Computed values

r2SCAN predicts that Ca$_3$InO$_2$ in P6$_3$/mmc has a shear modulus G of 48 GPa and a Young's modulus E of 118 GPa.
PBEsol predicts that LiNi$_2$Al$_4$ in R$\bar{3}$m has a shear modulus G of 68 GPa and a Young's modulus E of 170 GPa.
r²SCAN+U gives Co2AuO4H in R-3m a shear modulus G of 78 GPa and a Young's modulus E of 209 GPa.
PBEsol predicts that Ti2MoGeC in Cmcm has a shear modulus G of 100 GPa and a Young's modulus E of 256 GPa.
r²SCAN+U gives potassium ferrate(V) (K$_3$FeO$_4$) in P2$_1$2$_1$2$_1$ a shear modulus G of 14 GPa and a Young's modulus E of 36 GPa.
r2SCAN predicts that Pa$_2$Ni$_2$In in P4/mbm has a shear modulus G of 51 GPa and a Young's modulus E of 137 GPa.
r2SCAN predicts that Sc$_2$GaSi in P2$_1$/m has a shear modulus G of 67 GPa and a Young's modulus E of 163 GPa.
Experimentally, SiO2 (amorphous, fused silica) has a shear modulus of 31.2 GPa (listed as c44 of the isotropic solid) and a Young's modulus of 72 GPa (298 K). r2SCAN gives silica (SiO$_2$) in Ia$\bar{3}$d a shear modulus G of 35 GPa and a Young's modulus E of 94 GPa.
r2SCAN gives CaFe2O4-type BaGd$_2$O$_4$ a shear modulus G of 57 GPa and a Young's modulus E of 148 GPa.
r²SCAN+rVV10 predicts that In$_4$Ge(PF$_6$)$_4$Cl$_2$ in C2 has a shear modulus G of 5 GPa and a Young's modulus E of 13 GPa.
r2SCAN predicts that V$_3$RhN in Pm$\bar{3}$m has a shear modulus G of 113 GPa and a Young's modulus E of 294 GPa.
r2SCAN gives LaBiHf2O7 in P3121 a shear modulus G of 76 GPa and a Young's modulus E of 188 GPa.
r2SCAN gives KNbS2 in P63/mmc a shear modulus G of 49 GPa and a Young's modulus E of 121 GPa.
r²SCAN+rVV10 predicts that Rb$_4$Pd in P$\bar{3}$m1 has a shear modulus G of 2 GPa and a Young's modulus E of 4 GPa.
r2SCAN gives Zr$_3$ON in R$\bar{3}$ a shear modulus G of 112 GPa and a Young's modulus E of 283 GPa.
r2SCAN predicts that ErScZr$_2$Ru$_4$ in P4/mmm has a shear modulus G of 78 GPa and a Young's modulus E of 203 GPa.
r2SCAN gives Os$_3$Al$_2$Ge$_3$ in P$\bar{4}$n2 a shear modulus G of 108 GPa and a Young's modulus E of 276 GPa.
PBEsol gives Na2Al4O7 in P-1 a shear modulus G of 78 GPa and a Young's modulus E of 194 GPa.
r²SCAN+rVV10 gives Li2CdZnGa6As8 in Pmm2 a shear modulus G of 45 GPa and a Young's modulus E of 111 GPa.
r²SCAN+rVV10 predicts that Cs$_6$PdTa$_4$Cl$_4$F$_{24}$ in P$\bar{1}$ has a shear modulus G of 7 GPa and a Young's modulus E of 19 GPa.
r²SCAN+rVV10 gives Tl2HgS4 in I-4 a shear modulus G of 14 GPa and a Young's modulus E of 36 GPa.
r2SCAN gives ZnAl$_2$GeAs$_4$ in I$\bar{4}$2m a shear modulus G of 44 GPa and a Young's modulus E of 110 GPa.
r²SCAN+rVV10 predicts that Li2Mg3Ge2Te6 in R-3m has a shear modulus G of 23 GPa and a Young's modulus E of 59 GPa.
r2SCAN predicts that Dy$_6$ZnTiO$_{12}$ in Cm has a shear modulus G of 64 GPa and a Young's modulus E of 169 GPa.